{"formula": "a (111) superlattice of perovskite BaTiO3 and BaZrO3", "case": "3 and 1 cation planes in turn, stress-free, space group Cm, pseudocubic axes a ≤ b ≤ c", "xc": "PBEsol on r2SCAN+rVV10 geometries", "remark": "not checked against measurements; functionals give different space groups", "avg. Ba Born effective charge (BEC, aa component) [e]": 2.77, "average Born dynamical charge of Ba along b [e]": 2.77, "site-averaged BEC of Ba along c [e]": 2.79, "avg. Ti Born effective charge (BEC, aa component) [e]": 6.53, "average Born dynamical charge of Ti along b [e]": 6.53, "site-averaged BEC of Ti along c [e]": 6.21}